Calculated properties

According to r²SCAN+rVV10, Pb3Sn [Pm-3m] has an incompressibility of 48 GPa.
At the r²SCAN+rVV10 level, tetragonal silicon disulfide shows an incompressibility of 33 GPa.
According to r2SCAN, the iron cobalt silicide FeCo2Si6 [P-3m1] has an incompressibility of 179 GPa.
According to r2SCAN, MnRuAl3 intermetallic [I4mm] has an incompressibility of 138 GPa.
At the r2SCAN level, ordered Ba0.5Sr0.5O [R-3m] shows an incompressibility of 83 GPa.
According to r2SCAN, Mg4W3Mo3O16 [P3m1] has an incompressibility of 183 GPa.
At the r2SCAN level, the sodium indium tin germanide NaInSn3Ge2 [P2_12_12] shows an incompressibility of 43 GPa.
At the r²SCAN+rVV10 level, Ba2SbF7 [P2_1/c] shows an incompressibility of 49 GPa.
At the PBEsol level, Sr2LaO3 [I4/mmm] shows an incompressibility of 108 GPa.
At the r2SCAN level, the titanium copper oxide Ti3Cu2O [P4_132] shows an incompressibility of 164 GPa.
At the r²SCAN+rVV10 level, the aluminum iridium selenide AlIrSe3 [R3m] shows an incompressibility of 51 GPa.
At the r²SCAN+U level, the calcium cobalt oxide CaCo5O10 [Cc] shows an incompressibility of 70 GPa.
At the PBEsol level, Y2ScRu2 intermetallic [C2/c] shows an incompressibility of 96 GPa.
According to r2SCAN, WOs2Ir [Cmcm] has an incompressibility of 391 GPa.
According to r2SCAN, the thallium aluminum telluride TlAl3Te5 [P2_1] has an incompressibility of 18 GPa.
According to r²SCAN+D4, silver iodide [P3_221] has an incompressibility of 16 GPa. As measured, AgI (phase not stated) has a bulk modulus of 24 GPa.
At the r2SCAN level, anti-ThCr2Si2-type Gd2BiO2 shows an incompressibility of 73 GPa.
According to r2SCAN, the zirconium tantalum carbide Zr3Ta3C [Fd-3m] has an incompressibility of 158 GPa.
At the r²SCAN+rVV10 level, copper monotelluride [Fm-3m] shows an incompressibility of 84 GPa.
According to r2SCAN, the thallium gold sulfide TlAuS [C2/m] has an incompressibility of 24 GPa.
At the r²SCAN+rVV10 level, the cesium palladium hydride Cs6PdH2 [P-3m1] shows an incompressibility of 3 GPa.
According to r²SCAN+U, vanadium(V) oxide [C2/m] has an incompressibility of 45 GPa. Experimentally, V2O5 (Pmmn) has a bulk modulus of 50 GPa.
At the r2SCAN level, Ta4CN3 [P-6m2] shows an incompressibility of 343 GPa.
At the r2SCAN level, the strontium neodymium oxide Sr12Nd4O15 [Im-3m] shows an incompressibility of 98 GPa.
At the r²SCAN+rVV10 level, Ag2Zn2Se3 [I-4m2] shows an incompressibility of 68 GPa.
According to r2SCAN, the barium carbide BaC7 [Cmmm] has an incompressibility of 140 GPa.
At the PBEsol level, the lithium titanium nitride LiTi4N5 [I4/m] shows an incompressibility of 265 GPa.
According to r2SCAN, the strontium cadmium oxide SrCdO2 [Pmmn] has an incompressibility of 114 GPa.
At the r2SCAN level, Sr4LaIr intermetallic [I4/m] shows an incompressibility of 17 GPa.
At the PBEsol level, Sc6O5N [P-3m1] shows an incompressibility of 196 GPa.
At the r²SCAN+rVV10 level, the lead platinum selenide PbPtSe3 [R-3] shows an incompressibility of 51 GPa.
At the r2SCAN level, Fe2Co3Al [P-3m1] shows an incompressibility of 207 GPa.